Compound, Symmetry, System, Theory, Remark, Result
diamond (C), -, "F_C center, net spin 1 μB at charge +2 and 0 μB at charge +1", HISS, may be a broken-symmetry spin state, "configuration-coordinate difference ΔQ between the q = +2 and q = +1 equilibrium geometries 1.68 amu^½ Å; largest atom displacement on changing charge state, +2/+1 0.35 Å"
pristine W(110), -, "reaction Al(iBu)3 → Al(iBu)2* + iBu* (Al(iBu)3 = triisobutylaluminium), 1.48 nm² cell", rev-vdW-DF2//r2SCAN+rVV10, not checked against measurements, E(adsorbed products) − E(separated reactants) -3.27 eV
single Mn atom on free-standing monolayer 1H-WSe2 with one Se of the top layer substituted by O, -, -, RPBE on r2SCAN+rVV10 geometries, not checked against measurements; assumes that the spin changes freely, "E_a for penetration of the sheet from above, from the landing site 1.72 eV; crossing barrier from the lower face to the upper face, with the landed adatom as initial state 1.23 eV"
RuAl, "Pm-3m, cubic", Ag_Al center, PBEsol on r2SCAN geometries, not checked against measurements, "Ag impurity formation energy, referenced to bulk Ag and bulk Al 3.25 eV"